ZnAgCaF6 in P4_2nm by DFT-r2SCAN -> mean Bader basin volume (Ag) 15.5 Å³, mean Bader basin volume (Ca) 11.8 Å³, mean Bader basin volume (Zn) 8.8 Å³, mean Bader basin volume (F) 14.8 Å³
WV2P3 in Pmc2_1 by DFT-r2SCAN -> mean Bader basin volume (V) 9.6 Å³, mean Bader basin volume (W) 14.0 Å³, mean Bader basin volume (P) 16.4 Å³
Sc6As3P2Se in C2/m by DFT-r2SCAN -> mean Bader basin volume (Sc) 10.9 Å³, mean Bader basin volume (As) 29.4 Å³, mean Bader basin volume (P) 28.3 Å³, mean Bader basin volume (Se) 28.6 Å³
PtNi2 in Pnma by DFT-r2SCAN -> mean Bader basin volume (Ni) 10.2 Å³, mean Bader basin volume (Pt) 16.5 Å³
ordered IrGe0.5Si0.5 in P2_1/c by DFT-r2SCAN -> mean Bader basin volume (Ir) 19.0 Å³, mean Bader basin volume (Ge) 13.0 Å³, mean Bader basin volume (Si) 8.5 Å³
Pr3Os4Ge13 in Pm-3n by DFT-r2SCAN -> mean Bader basin volume (Pr) 19.4 Å³, mean Bader basin volume (Os) 20.4 Å³, mean Bader basin volume (Ge) 18.7 Å³
BaCu13 in Fm-3c by DFT-r2SCAN -> mean Bader basin volume (Ba) 23.6 Å³, mean Bader basin volume (Cu) 13.2 Å³
Ta10Al6B in P-31m by DFT-r2SCAN -> mean Bader basin volume (Ta) 17.9 Å³, mean Bader basin volume (Al) 14.1 Å³, mean Bader basin volume (B) 13.1 Å³
Pt4Pd3Mn in C2/m by DFT-r2SCAN -> mean Bader basin volume (Mn) 10.3 Å³, mean Bader basin volume (Pd) 14.6 Å³, mean Bader basin volume (Pt) 16.5 Å³
spinel Mn3ZnLi2O8 by r2SCAN+U -> mean Bader basin volume (Li) 3.0 Å³, mean Bader basin volume (Zn) 10.6 Å³, mean Bader basin volume (Mn) 6.6 Å³, mean Bader basin volume (O) 12.4 Å³
BiIn8 in I4/mmm by DFT-r2SCAN -> mean Bader basin volume (In) 26.8 Å³, mean Bader basin volume (Bi) 31.6 Å³
C7H7LaN2O8 in P-1 by r2SCAN+rVV10 -> mean Bader basin volume (La) 17.5 Å³, mean Bader basin volume (C) 7.6 Å³, mean Bader basin volume (O) 16.1 Å³, mean Bader basin volume (N) 14.1 Å³, mean Bader basin volume (H) 3.7 Å³
Ir3K2O9 in I23 by DFT-r2SCAN -> mean Bader basin volume (K) 19.1 Å³, mean Bader basin volume (Ir) 11.0 Å³, mean Bader basin volume (O) 13.4 Å³
CrCo2Pd6 in Fmmm by DFT-r2SCAN -> mean Bader basin volume (Cr) 10.2 Å³, mean Bader basin volume (Co) 11.0 Å³, mean Bader basin volume (Pd) 15.8 Å³
YMg4Ag in P-62m by DFT-r2SCAN -> mean Bader basin volume (Y) 21.2 Å³, mean Bader basin volume (Mg) 16.9 Å³, mean Bader basin volume (Ag) 46.6 Å³
WAc3O7 in Cmcm by r2SCAN+U -> mean Bader basin volume (Ac) 21.6 Å³, mean Bader basin volume (W) 10.5 Å³, mean Bader basin volume (O) 15.1 Å³
SnPd6La2B in R-3m by DFT-r2SCAN -> mean Bader basin volume (La) 22.2 Å³, mean Bader basin volume (Pd) 20.2 Å³, mean Bader basin volume (Sn) 22.8 Å³, mean Bader basin volume (B) 6.2 Å³
BaNiCr2O8 in R-3 by r2SCAN+U -> mean Bader basin volume (Ba) 23.7 Å³, mean Bader basin volume (Ni) 8.6 Å³, mean Bader basin volume (Cr) 7.0 Å³, mean Bader basin volume (O) 14.0 Å³
Cs2GeO2S in C2/m by r2SCAN+rVV10 -> mean Bader basin volume (Cs) 37.5 Å³, mean Bader basin volume (Ge) 10.0 Å³, mean Bader basin volume (O) 19.1 Å³, mean Bader basin volume (S) 36.7 Å³
Sr2CdAs2 in Cmc21 by r2SCAN+rVV10 -> mean Bader basin volume (Sr) 20.6 Å³, mean Bader basin volume (Cd) 23.0 Å³, mean Bader basin volume (As) 39.2 Å³
ZrAl in Pbcm by DFT-r2SCAN -> mean Bader basin volume (Zr) 17.5 Å³, mean Bader basin volume (Al) 21.8 Å³
ZrUNaSe4 in Imma by r2SCAN+rVV10 -> mean Bader basin volume (Na) 10.3 Å³, mean Bader basin volume (U) 22.3 Å³, mean Bader basin volume (Zr) 14.0 Å³, mean Bader basin volume (Se) 37.9 Å³
TlNaGeF6 in P312 by DFT-r2SCAN -> mean Bader basin volume (Na) 8.4 Å³, mean Bader basin volume (Tl) 32.5 Å³, mean Bader basin volume (Ge) 5.5 Å³, mean Bader basin volume (F) 16.5 Å³
Sn4IrRhMg2 in Amm2 by DFT-r2SCAN -> mean Bader basin volume (Mg) 7.1 Å³, mean Bader basin volume (Rh) 25.4 Å³, mean Bader basin volume (Ir) 28.6 Å³, mean Bader basin volume (Sn) 23.7 Å³
Cu2PuO10P2 in C2/m by r2SCAN+U -> mean Bader basin volume (Cu) 10.3 Å³, mean Bader basin volume (Pu) 14.5 Å³, mean Bader basin volume (P) 2.8 Å³, mean Bader basin volume (O) 15.2 Å³
IrCaTeO6 in P-31c by DFT-r2SCAN -> mean Bader basin volume (Ca) 12.3 Å³, mean Bader basin volume (Ir) 12.5 Å³, mean Bader basin volume (Te) 9.0 Å³, mean Bader basin volume (O) 14.0 Å³
Ba8AgAu4 in C2/m by DFT-r2SCAN -> mean Bader basin volume (Ba) 39.7 Å³, mean Bader basin volume (Ag) 58.7 Å³, mean Bader basin volume (Au) 43.7 Å³
PdLa3 in Pnma by DFT-r2SCAN -> mean Bader basin volume (La) 32.4 Å³, mean Bader basin volume (Pd) 31.7 Å³
L12 Pt3Zr by DFT-r2SCAN -> mean Bader basin volume (Zr) 11.5 Å³, mean Bader basin volume (Pt) 17.9 Å³
BiY3O7 in Cmcm by DFT-r2SCAN -> mean Bader basin volume (Y) 12.6 Å³, mean Bader basin volume (Bi) 12.6 Å³, mean Bader basin volume (O) 14.5 Å³
La4Pd3Au5 in Pm by DFT-r2SCAN -> mean Bader basin volume (La) 21.4 Å³, mean Bader basin volume (Pd) 22.1 Å³, mean Bader basin volume (Au) 24.6 Å³
PtRuHf2 in Cmcm by DFT-r2SCAN -> mean Bader basin volume (Hf) 13.0 Å³, mean Bader basin volume (Ru) 20.8 Å³, mean Bader basin volume (Pt) 24.9 Å³